## substitutional Re on the Ti site in amorphous Ti₄₂C₁₇N₄₁, sample mean, one value per site
DFT (r2SCAN) results
remark: not checked against measurements; a learned potential made the glass
substitution energy (against bulk Re and bulk Ti): 3.45 eV

## NbSi₂(101̄2) slab with one S atom substituted at the Nb site 1.2 Å below its Si-terminated surface, optimized geometry has S off its nominal site
BEEF-vdW on rescaled rev-vdW-DF2 geometries results
remark: the same calculation in rev-vdW-DF2 missed its lab check on pure metals; metastable, as the impurity lies lower away from the site
substitution energy (S taken from gaseous H2S minus H2, Nb returned to solid Nb): 1.60 eV
segregation energy (from the like site 4.1 Å deep, negative if this site is favored): -2.65 eV

## Mo in place of one Si atom 4.6 Å below the Si-terminated NiSi2(111) surface, Mo relaxes off the site
BEEF-vdW on rescaled rev-vdW-DF2 geometries results
remark: the same calculation in rev-vdW-DF2 missed its lab check on pure metals
substitution energy (Mo taken from solid Mo, Si returned to solid Si): 0.59 eV

## F in place of one Mo atom in the top plane of the Mo(110) surface, F relaxes off the site
r2SCAN+rVV10 on rescaled rev-vdW-DF2 geometries results
remark: the same calculation in rev-vdW-DF2 missed its lab check on pure metals; metastable, as the impurity lies lower away from the site
substitution energy (F taken from gaseous HF minus ½ H2, Mo returned to solid Mo): -0.21 eV
segregation energy (from the like site 4.4 Å deep, negative if this site is favored): -3.98 eV

## one Hf atom filling a single Sc vacancy 0.2 Å beneath the Al/Sc-terminated (111) facet of Al₃Sc
BEEF-vdW on rescaled rev-vdW-DF2 geometries results
remark: the same calculation in rev-vdW-DF2 missed its lab check on pure metals
substitution energy (Hf taken from solid Hf, Sc returned to solid Sc): 0.13 eV
segregation energy (from the like site 4.9 Å deep, negative if this site is favored): -0.01 eV

## Pd(111) with one top-layer Pd atom replaced by Ga
BEEF-vdW on rescaled rev-vdW-DF2 geometries results
remark: the same calculation in rev-vdW-DF2 missed its lab check on pure metals
substitution energy (Ga taken from gaseous GaH3 minus 3/2 H2, Pd returned to solid Pd): -3.51 eV
segregation energy (from the like site 4.5 Å deep, negative if this site is favored): -0.09 eV

## Ge substituting for one Al atom at a depth of 2.4 Å in Al(111)
BEEF-vdW on rescaled rev-vdW-DF2 geometries results
remark: the same calculation in rev-vdW-DF2 missed its lab check on pure metals
substitution energy (Ge taken from solid Ge, Al returned to solid Al): 0.46 eV
segregation energy (from the like site 4.7 Å deep, negative if this site is favored): -0.05 eV

## Cl substituting for one Rh atom at a depth of 3.7 Å in Rh(100)
rev-vdW-DF2 results
remark: this method missed its lab check on pure metals
substitution energy (Cl taken from gaseous HCl minus ½ H2, Rh returned to solid Rh): 3.37 eV

## Ni-terminated δ-Ni₂Si(100) with I substituted for one Ni atom 4.4 Å below the surface, indices refer to a cell with b < a < c
r2SCAN+rVV10 on rescaled rev-vdW-DF2 geometries results
remark: the same calculation in rev-vdW-DF2 missed its lab check on pure metals; the clean slab may be magnetic; metastable, as a structure with a displaced host atom lies over 1 eV lower
substitution energy (I taken from gaseous HI minus ½ H2, Ni returned to ferromagnetic solid Ni): 6.58 eV

## Ga in place of one W atom 4.4 Å below the W(110) surface
rev-vdW-DF2 results
remark: this method missed its lab check on pure metals
substitution energy (Ga taken from gaseous GaH3 minus 3/2 H2, W returned to solid W): -0.74 eV

## stepped Ru(101̄5) with one Ru atom at a depth of 3.9 Å replaced by Pt
r2SCAN+rVV10 on rescaled rev-vdW-DF2 geometries results
remark: the same calculation in rev-vdW-DF2 missed its lab check on pure metals
substitution energy (Pt taken from solid Pt, Ru returned to solid Ru): -0.03 eV

## one I atom filling a single Si vacancy 3.0 Å beneath the Co/Si-terminated (100) facet of CoSi
RPBE on rescaled rev-vdW-DF2 geometries results
remark: the same calculation in rev-vdW-DF2 missed its lab check on pure metals; the clean slab may be magnetic
substitution energy (I taken from gaseous HI minus ½ H2, Si returned to solid Si): 5.50 eV

## Si-terminated tetragonal MoSi₂(112) with Ga substituted for one first-layer Si atom
BEEF-vdW on rescaled rev-vdW-DF2 geometries results
remark: the same calculation in rev-vdW-DF2 missed its lab check on pure metals
substitution energy (Ga taken from gaseous GaH3 minus 3/2 H2, Si returned to solid Si): -1.69 eV
segregation energy (from the like site 4.4 Å deep, negative if this site is favored): -1.03 eV

## O_Al defect 2.1 Å beneath the Al/Ni-terminated (110) surface of NiAl, optimized geometry has O off its nominal site
rev-vdW-DF2 results
remark: this method missed its lab check on pure metals; metastable, as the impurity lies over 1 eV lower away from the site
substitution energy (O taken from gaseous H2O minus H2, Al returned to solid Al): 3.26 eV
segregation energy (from the like site 4.2 Å deep, negative if this site is favored): -0.16 eV

## substitutional Ru on the Ta site in amorphous Ru₅₀Ta₅₀, sample mean, one value per site
DFT (r2SCAN) results
remark: not checked against measurements; a learned potential made the glass; only 2 sites gave a value
substitution energy (against bulk Ru and bulk Ta): 0.26 eV

## stepped Ir(211) with one Ir atom at a depth of 4.6 Å replaced by Al
r2SCAN+rVV10 on rescaled rev-vdW-DF2 geometries results
remark: the same calculation in rev-vdW-DF2 missed its lab check on pure metals
substitution energy (Al taken from solid Al, Ir returned to solid Ir): -1.44 eV

## In in place of one Al atom 5.8 Å below the Al-terminated RuAl(100) surface
rev-vdW-DF2 results
remark: this method missed its lab check on pure metals
substitution energy (In taken from gaseous InH3 minus 3/2 H2, Al returned to solid Al): -0.02 eV

## substitutional Cl on one Al site 1.1 Å below the Al-terminated Al3Ti(110) surface, Cl relaxes off the site
rev-vdW-DF2 results
remark: this method missed its lab check on pure metals
substitution energy (Cl taken from gaseous HCl minus ½ H2, Al returned to solid Al): 0.71 eV
segregation energy (from the like site 4.0 Å deep, negative if this site is favored): -0.67 eV

## Si in place of one Ir atom 3.5 Å below the Si-terminated IrSi(011) surface, axes b < a < c
r2SCAN+rVV10 on rescaled rev-vdW-DF2 geometries results
remark: the same calculation in rev-vdW-DF2 missed its lab check on pure metals; a whole plane shifted sideways, so it may depend on the slab's size
substitution energy (Si taken from solid Si, Ir returned to solid Ir): 1.44 eV

## CoSi₂(111) slab with one Ni atom substituted at the Co site 0.7 Å below its Si-terminated surface
BEEF-vdW on rescaled rev-vdW-DF2 geometries results
remark: the same calculation in rev-vdW-DF2 missed its lab check on pure metals; the thin clean slab is slightly more stable with its upper planes slid
substitution energy (Ni taken from ferromagnetic solid Ni, Co returned to ferromagnetic solid Co): -0.12 eV
segregation energy (from the like site 3.8 Å deep, negative if this site is favored): -0.15 eV

## Sn in place of one Al atom 5.5 Å below the Al-terminated γ-TiAl(110) surface, indices of the four-atom cell
rev-vdW-DF2 results
remark: this method missed its lab check on pure metals
substitution energy (Sn taken from solid α-Sn, Al returned to solid Al): 0.25 eV

## single Sn_Al defect 1.1 Å beneath the Al-terminated Al₃Ta(110) surface
BEEF-vdW on rescaled rev-vdW-DF2 geometries results
remark: the same calculation in rev-vdW-DF2 missed its lab check on pure metals
substitution energy (Sn taken from solid α-Sn, Al returned to solid Al): 0.82 eV
segregation energy (from the like site 4.0 Å deep, negative if this site is favored): -0.71 eV

## single W_Si defect 1.9 Å beneath the Si-terminated PtSi(011) surface, indices refer to a cell with b < a < c
r2SCAN+rVV10 on rescaled rev-vdW-DF2 geometries results
remark: the same calculation in rev-vdW-DF2 missed its lab check on pure metals
substitution energy (W taken from solid W, Si returned to solid Si): 3.23 eV
segregation energy (from the like site 5.1 Å deep, negative if this site is favored): -0.59 eV

## Cu in place of one Si atom 5.3 Å below the Si-terminated ZrSi2(021) surface, axes c < a < b
BEEF-vdW on rescaled rev-vdW-DF2 geometries results
remark: the same calculation in rev-vdW-DF2 missed its lab check on pure metals
substitution energy (Cu taken from solid Cu, Si returned to solid Si): 0.97 eV